DFT results

According to r²SCAN, the Sr<sub>3</sub>Au<sub>2</sub>Ge<sub>2</sub> (001) surface (C2/m, monoclinic) (21.7 Å film) has a mean distance to the nearest neighbour of 2.842 Å, a distance between the film's outermost nuclei of 20.10 Å and a shortest distance between two atoms of 2.478 Å.

At the PBEsol level, Mg<sub>3</sub>LuSc<sub>2</sub>N<sub>3</sub>O<sub>3</sub> (C2/m, monoclinic) shows a hole mass (harmonic mean over directions) of 0.253 m_e, a shear modulus (Hill average) of 136.6 GPa, a Young's modulus (Hill average) of 326.0 GPa, a highest zone-centre vibration of the computed cell of 617.4 cm⁻¹, an energy of mixing from MgScNO and MgLuNO in the P4/mmm structure of 7.261 meV/atom and a Poisson's ratio (Hill average) of 0.194.

According to rev-vdW-DF2, As incorporated on the Te sublattice in MgCu<sub>2</sub>GeTe<sub>4</sub> (I-42m, tetragonal) (5% As) has a calculated gap between filled and empty levels of 0.000 eV.

According to PBEsol, a neutral As-site vacancy (next to 3 Al and 1 In) in InAl<sub>5</sub>N<sub>4</sub>As<sub>2</sub> (R3, rhombohedral) (48-atom cell, from the pure elements) has a formation energy of 1.9 eV.

At the PBEsol level, the ZnAl<sub>3</sub> (110) surface (P4/mmm, tetragonal) (6.0 Å film) shows a work function of 4.5 eV.

According to HSE06, a neutral In-site vacancy (site 3 of 5) in a sheet of In<sub>5</sub>GaTeSe<sub>5</sub> (36-atom cell) has a calculated widest gap near the Fermi level of 1.566 eV and a calculated gap between filled and empty levels of 0.000 eV.

At the HSE03 level, MnFeAu<sub>4</sub>Pd<sub>3</sub> (Cm, monoclinic) shows a net magnetic moment of 0.9 μB per atom.

According to r²SCAN, O substituting for B in YbB2 (P6/mmm) (1 in 36) (remark: doubtful) has a density of states within about 0.4 eV of the Fermi level of 3.054 states/eV per atom.